Computed values

compound & space group & theory & remark & result \\
\hline
Co$_5$Ni$_4$Ag$_3$ & Cm, no. 8 & EAM (force field) & - & Hill-averaged shear modulus G$_H$ 37.25 GPa; E$_{VRH}$ 102.3 GPa; highest Γ-point phonon frequency of the simulation cell 285.8 1/cm; ν$_{VRH}$ 0.373; v$_L$ (polycrystal) 4.467 km s⁻¹; isotropic aggregate V$_S$ 2.011 km s⁻¹ \\
VNi$_2$Ga & I4/mmm, no. 139 & PET-OMat-S (machine-learned potential) & doubtful: it relaxed to a cell whose proportions differ from the given one's by over 8% & Hill-averaged shear modulus G$_H$ 34.89 GPa; E$_{VRH}$ 98.33 GPa; c$_{11}$ 280.3 GPa; c$_{12}$ 81.42 GPa; c$_{13}$ 178.3 GPa; c$_{33}$ 184.9 GPa \\
ScHfAg & Pnma, no. 62 & MACE-MPA-0 (machine-learned potential) & - & Hill-averaged shear modulus G$_H$ 37.93 GPa; E$_{VRH}$ 98.66 GPa; ν$_{VRH}$ 0.300; v$_L$ (polycrystal) 3.908 km s⁻¹; isotropic aggregate V$_S$ 2.087 km s⁻¹; θ$_D$ from the mean sound velocity 251.3 K \\
RbTlAu$_2$I$_4$ & I222, no. 23 & PET-MAD-S 1.6 (machine-learned potential) & - & Hill-averaged shear modulus G$_H$ 4.02 GPa; E$_{VRH}$ 10.77 GPa; ν$_{VRH}$ 0.338; v$_L$ (polycrystal) 1.630 km s⁻¹; isotropic aggregate V$_S$ 0.807 km s⁻¹; θ$_D$ from the mean sound velocity 78.83 K \\